tetragonal ZrTi2N3 in I4/mmm, neutral titanium-on-zirconium antisite, 30-atom cell / GGA-PBEsol / mean outward shift of the defect site's first shell of neighbours -0.059 Å / largest shift of a host atom 0.060 Å
SrFI in P4/nmm, sheet, 2 layers / r2SCAN+D4+SOC / calculated band gap 4.69 eV
monoclinic SnGe3Si2N8 in Pm, neutral germanium vacancy (site 2 of 3), 28-atom cell / GGA-PBEsol / mean outward shift of the defect site's first shell of neighbours -0.084 Å / largest shift of a host atom 0.248 Å
triclinic ordered Si0.375Ge0.625 in P1 / GGA-PBEsol / mean distance from Ge to its 4 nearest neighbours 2.454 Å
SnGeSi4N8 in Pm, neutral N vacancy (site 7 of 8), 28-atom cell, from the pure elements / LDA (remark: doubtful: it includes the strain energy of another functional's geometry) / defect formation energy 2.38 eV
Mg2Cl3Br in P-6m2, (11-20) surface, 10.8 Å film / LDA / ionization energy 6.70 eV
orthorhombic Hg2SiO4 in Fddd / PBE+D3 (remark: doubtful: it includes the strain energy of another functional's geometry) / energy of formation -1.38 eV/atom
rhombohedral ordered Sn0.5Ge0.25Si0.25 in R3m, (11-20) face, 8.6 Å film, hydrogen-capped / optB86b-vdW / ionization energy 4.69 eV
delafossite YCuO2 in R-3m, (11-20) surface, 7.0 Å film / GGA-PBEsol / calculated smallest direct gap 2.324 eV
tetragonal BaNi2P4, neutral nickel vacancy, 28-atom cell, from the pure elements / GGA-PBE (remark: doubtful: it includes the strain energy of another functional's geometry) / defect formation energy 1.45 eV
rhombohedral Fe2O3 in R-3c, (10-11) face, 5.8 Å film / vdW-DF-C09 / density of states within about 0.2 eV of the Fermi level 0.800 states/eV per atom / spin polarisation near the Fermi level -47.64 % / largest spin moment on one atom 2.426 μB
hexagonal Ti5Ge3 in P63/mcm / LDA / density of states within about 0.4 eV of the Fermi level 0.695 states/eV per atom
TiGeSi in C2/c / GGA-PBE (remark: doubtful: it includes the strain energy of another functional's geometry) / energy of formation -0.46 eV/atom
rock-salt TaC, neutral hydrogen interstitial, 32-atom cell, C-rich / LAK (remark: doubtful: it includes the strain energy of another functional's geometry) / defect formation energy 2.47 eV
rhombohedral KPd2O3 in R-3m, barium at the potassium position, 1 in 8 / HSE / calculated gap between filled and empty levels 1.135 eV / net spin moment of the cell 1 μB / largest spin moment on one atom 0.571 μB
CdPbSeTe in R3m, Al substituting for Cd, 25% Al / GGA-PBE (remark: doubtful: the moment doesn't fit the electron count, so bands are partly filled on this k-mesh) / net spin moment of the cell 0.514 μB / largest spin moment on one atom 0.069 μB
Ti2NCl in P-3m1, (10-10) surface, 7.9 Å film / GGA-PBE (remark: doubtful: it includes the strain energy of another functional's geometry) / surface energy 0.59 J/m2
monoclinic Cu3In2AlO6 in C2/m / SevenNet-0 (machine-learned potential) (remark: without LO-TO splitting) / top optical phonon 687 cm-1
monoclinic Li2TiO3 in C2/c / GGA-PBEsol / mean distance from Ti to its 6 nearest neighbours 1.965 Å
corundum-type Ti2O3 in R-3c, (0001) face, 7.0 Å film / LDA / density of states within about 0.2 eV of the Fermi level 1.244 states/eV per atom
Mg2SnSiN4 in I-4 / HSE06+D3(BJ) / calculated band gap 3.27 eV
IrPdGe in P4/nmm / r²SCAN / density of states within about 0.4 eV of the Fermi level 0.643 states/eV per atom
fcc Co, (110) face, 7.4 Å film / GGA-PBE / net moment 1.67 μB/atom
2H β-GaSe / SCAN (remark: doubtful: it includes the strain energy of another functional's geometry) / energy of formation -0.63 eV/atom; vs experiment: GaSe (phase not stated): formation enthalpy = -38.5 kcal/mol, or -0.835 eV/atom (298 K)